First-principles data

CrTaS$_{4}$ (space group P2/m) by r2SCAN+rVV10 → partial DOS of Cr 3d states at E$_{F}$ per eV and Cr atom 0.021, partial DOS of Ta 5d states at E$_{F}$ per eV and Ta atom 0.058, partial DOS of S 3p states at E$_{F}$ per eV and S atom 0.045
CrIrP (space group Pnma) by DFT (r2SCAN) → partial DOS of Cr 3d states at E$_{F}$ per eV and Cr atom 0.071, partial DOS of Ir 5d states at E$_{F}$ per eV and Ir atom 0.055, partial DOS of P 3p states at E$_{F}$ per eV and P atom 0.027
TlGaSnSe$_{3}$ (space group Cmcm) by r2SCAN+rVV10 → partial DOS of Tl 6s states at E$_{F}$ per eV and Tl atom 0.00, partial DOS of Tl 6p states at E$_{F}$ per eV and Tl atom 0.003, partial DOS of Ga 4s states at E$_{F}$ per eV and Ga atom 0.006, partial DOS of Ga 4p states at E$_{F}$ per eV and Ga atom 0.005, partial DOS of Sn 5s states at E$_{F}$ per eV and Sn atom 0.009, partial DOS of Sn 5p states at E$_{F}$ per eV and Sn atom 0.002
Fe2Rh5Pt5 (space group C2/m) by DFT (r2SCAN) → partial DOS of Fe 3d states at E$_{F}$ per eV and Fe atom 0.38, partial DOS of Rh 4d states at E$_{F}$ per eV and Rh atom 1.15, partial DOS of Pt 5d states at E$_{F}$ per eV and Pt atom 0.65
Ba$_{3}$SrSn$_{12}$ (space group Pmm2) by DFT (r2SCAN) → partial DOS of Ba 5d states at E$_{F}$ per eV and Ba atom 0.29, partial DOS of Sr 4d states at E$_{F}$ per eV and Sr atom 0.26, partial DOS of Sn 5s states at E$_{F}$ per eV and Sn atom 0.054, partial DOS of Sn 5p states at E$_{F}$ per eV and Sn atom 0.34
Ti3Ir2Si3 (space group Cmcm) by DFT (r2SCAN) → partial DOS of Ti 3d states at E$_{F}$ per eV and Ti atom 1.11, partial DOS of Ir 5d states at E$_{F}$ per eV and Ir atom 0.40, partial DOS of Si 3p states at E$_{F}$ per eV and Si atom 0.12
Rb6I2BrCl2 (space group C2/m) by r2SCAN+rVV10 → partial DOS of I 5p states at E$_{F}$ per eV and I atom 0.011, partial DOS of Br 4p states at E$_{F}$ per eV and Br atom 0.006, partial DOS of Cl 3p states at E$_{F}$ per eV and Cl atom 0.004
Co$_{4}$Cu (space group I4/m) by DFT (r2SCAN) → partial DOS of Co 3d states at E$_{F}$ per eV and Co atom 0.82, partial DOS of Cu 3d states at E$_{F}$ per eV and Cu atom 0.17
Ca$_{2}$In$_{2}$Ga (space group C2/m) by DFT (r2SCAN) → partial DOS of Ca 3d states at E$_{F}$ per eV and Ca atom 0.23, partial DOS of In 5s states at E$_{F}$ per eV and In atom 0.023, partial DOS of In 5p states at E$_{F}$ per eV and In atom 0.31, partial DOS of Ga 4s states at E$_{F}$ per eV and Ga atom 0.010, partial DOS of Ga 4p states at E$_{F}$ per eV and Ga atom 0.21
Mg$_{3}$Rh$_{3}$In (space group R-3m) by DFT (r2SCAN) → partial DOS of Rh 4d states at E$_{F}$ per eV and Rh atom 0.30, partial DOS of In 5s states at E$_{F}$ per eV and In atom 0.054, partial DOS of In 5p states at E$_{F}$ per eV and In atom 0.38
HfNiPtAl (space group F-43m) by DFT (r2SCAN) → partial DOS of Hf 5d states at E$_{F}$ per eV and Hf atom 0.66, partial DOS of Ni 3d states at E$_{F}$ per eV and Ni atom 0.78, partial DOS of Pt 5d states at E$_{F}$ per eV and Pt atom 0.31, partial DOS of Al 3p states at E$_{F}$ per eV and Al atom 0.33
Mg$_{2}$ZrPt$_{3}$ (space group P-3m1) by DFT (r2SCAN) → partial DOS of Zr 4d states at E$_{F}$ per eV and Zr atom 0.85, partial DOS of Pt 5d states at E$_{F}$ per eV and Pt atom 0.30
Ba$_{2}$Ca$_{2}$Mg$_{15}$ (space group R-3m) by DFT (r2SCAN) → partial DOS of Ba 5d states at E$_{F}$ per eV and Ba atom 1.18, partial DOS of Ca 3d states at E$_{F}$ per eV and Ca atom 0.65
Ta$_{2}$NiRh$_{5}$ (space group Pbam) by DFT (r2SCAN) → partial DOS of Ta 5d states at E$_{F}$ per eV and Ta atom 0.16, partial DOS of Ni 3d states at E$_{F}$ per eV and Ni atom 0.95, partial DOS of Rh 4d states at E$_{F}$ per eV and Rh atom 0.70
Ca$_{2}$Ni$_{4}$Sn$_{3}$Ge (space group P-4m2) by DFT (r2SCAN) → partial DOS of Ca 3d states at E$_{F}$ per eV and Ca atom 0.36, partial DOS of Ni 3d states at E$_{F}$ per eV and Ni atom 0.58, partial DOS of Sn 5s states at E$_{F}$ per eV and Sn atom 0.038, partial DOS of Sn 5p states at E$_{F}$ per eV and Sn atom 0.46, partial DOS of Ge 4s states at E$_{F}$ per eV and Ge atom 0.036, partial DOS of Ge 4p states at E$_{F}$ per eV and Ge atom 0.36
Sc$_{4}$Pt$_{2}$Sn (space group P6$_{3}$/mmc) by DFT (r2SCAN) → partial DOS of Sc 3d states at E$_{F}$ per eV and Sc atom 0.42, partial DOS of Pt 5d states at E$_{F}$ per eV and Pt atom 0.11, partial DOS of Sn 5s states at E$_{F}$ per eV and Sn atom 0.007, partial DOS of Sn 5p states at E$_{F}$ per eV and Sn atom 0.16
Mg4Pt (space group Pbam) by DFT (r2SCAN) → partial DOS of Pt 5d states at E$_{F}$ per eV and Pt atom 0.13
Ti3Ru4Sn (space group Pmmm) by DFT (r2SCAN) → partial DOS of Ti 3d states at E$_{F}$ per eV and Ti atom 0.17, partial DOS of Ru 4d states at E$_{F}$ per eV and Ru atom 0.065, partial DOS of Sn 5s states at E$_{F}$ per eV and Sn atom 0.019, partial DOS of Sn 5p states at E$_{F}$ per eV and Sn atom 0.043
Sr$_{2}$Rh$_{2}$CuGe$_{3}$ (space group Amm2) by DFT (r2SCAN) → partial DOS of Sr 4d states at E$_{F}$ per eV and Sr atom 0.49, partial DOS of Rh 4d states at E$_{F}$ per eV and Rh atom 0.45, partial DOS of Cu 3d states at E$_{F}$ per eV and Cu atom 0.13, partial DOS of Ge 4s states at E$_{F}$ per eV and Ge atom 0.054, partial DOS of Ge 4p states at E$_{F}$ per eV and Ge atom 0.50
Ti2WFe5B2 (space group P4/mbm) by DFT (r2SCAN) → partial DOS of Ti 3d states at E$_{F}$ per eV and Ti atom 0.11, partial DOS of W 5d states at E$_{F}$ per eV and W atom 0.050, partial DOS of Fe 3d states at E$_{F}$ per eV and Fe atom 0.081, partial DOS of B 2p states at E$_{F}$ per eV and B atom 0.013
MoFeP (space group P2$_{1}$/m) by DFT (r2SCAN) → partial DOS of Mo 4d states at E$_{F}$ per eV and Mo atom 0.76, partial DOS of Fe 3d states at E$_{F}$ per eV and Fe atom 0.70, partial DOS of P 3p states at E$_{F}$ per eV and P atom 0.050
TaRu$_{2}$ (space group Cmmm) by DFT (r2SCAN) → partial DOS of Ta 5d states at E$_{F}$ per eV and Ta atom 0.50, partial DOS of Ru 4d states at E$_{F}$ per eV and Ru atom 1.00
Zr$_{4}$Ru$_{3}$Pd (space group Pmmm) by DFT (r2SCAN) → partial DOS of Zr 4d states at E$_{F}$ per eV and Zr atom 0.66, partial DOS of Ru 4d states at E$_{F}$ per eV and Ru atom 0.37, partial DOS of Pd 4d states at E$_{F}$ per eV and Pd atom 0.56
CaAu$_{2}$Zn$_{2}$In (space group P-3m1) by DFT (r2SCAN) → partial DOS of Ca 3d states at E$_{F}$ per eV and Ca atom 0.38, partial DOS of Au 5d states at E$_{F}$ per eV and Au atom 0.061, partial DOS of Zn 3d states at E$_{F}$ per eV and Zn atom 0.007, partial DOS of In 5s states at E$_{F}$ per eV and In atom 0.049, partial DOS of In 5p states at E$_{F}$ per eV and In atom 0.50
Ti$_{2}$CuZn$_{5}$ (space group I4/mmm) by DFT (r2SCAN) → partial DOS of Ti 3d states at E$_{F}$ per eV and Ti atom 0.82, partial DOS of Cu 3d states at E$_{F}$ per eV and Cu atom 0.065, partial DOS of Zn 3d states at E$_{F}$ per eV and Zn atom 0.009
Ca$_{2}$Pt$_{3}$ (space group Cmce) by DFT (r2SCAN) → partial DOS of Ca 3d states at E$_{F}$ per eV and Ca atom 0.13, partial DOS of Pt 5d states at E$_{F}$ per eV and Pt atom 0.20
SrScRuO$_{6}$ (space group P312) by DFT (r2SCAN) → partial DOS of Sr 4d states at E$_{F}$ per eV and Sr atom 0.072, partial DOS of Sc 3d states at E$_{F}$ per eV and Sc atom 0.069, partial DOS of Ru 4d states at E$_{F}$ per eV and Ru atom 1.16, partial DOS of O 2p states at E$_{F}$ per eV and O atom 0.26
Ti$_{6}$Ir$_{5}$Ge (space group C2/m) by DFT (r2SCAN) → partial DOS of Ti 3d states at E$_{F}$ per eV and Ti atom 0.57, partial DOS of Ir 5d states at E$_{F}$ per eV and Ir atom 0.23, partial DOS of Ge 4s states at E$_{F}$ per eV and Ge atom 0.014, partial DOS of Ge 4p states at E$_{F}$ per eV and Ge atom 0.12
EuSn2Br6 (space group R-3m) by r2SCAN+rVV10 → partial DOS of Eu 5d states at E$_{F}$ per eV and Eu atom 0.007, partial DOS of Eu 4f states at E$_{F}$ per eV and Eu atom 1.67, partial DOS of Sn 5s states at E$_{F}$ per eV and Sn atom 0.00, partial DOS of Sn 5p states at E$_{F}$ per eV and Sn atom 0.010, partial DOS of Br 4p states at E$_{F}$ per eV and Br atom 0.004
RuPd$_{3}$In$_{4}$ (space group P4/mmm) by DFT (r2SCAN) → partial DOS of Ru 4d states at E$_{F}$ per eV and Ru atom 0.56, partial DOS of Pd 4d states at E$_{F}$ per eV and Pd atom 0.19, partial DOS of In 5s states at E$_{F}$ per eV and In atom 0.043, partial DOS of In 5p states at E$_{F}$ per eV and In atom 0.23
Sr$_{9}$CaSi$_{6}$ (space group I4/m) by DFT (r2SCAN) → partial DOS of Sr 4d states at E$_{F}$ per eV and Sr atom 0.16, partial DOS of Ca 3d states at E$_{F}$ per eV and Ca atom 0.061, partial DOS of Si 3p states at E$_{F}$ per eV and Si atom 0.24
Mg5In2Ga (space group I4/mmm) by DFT (r2SCAN) → partial DOS of In 5s states at E$_{F}$ per eV and In atom 0.089, partial DOS of In 5p states at E$_{F}$ per eV and In atom 0.36, partial DOS of Ga 4s states at E$_{F}$ per eV and Ga atom 0.056, partial DOS of Ga 4p states at E$_{F}$ per eV and Ga atom 0.47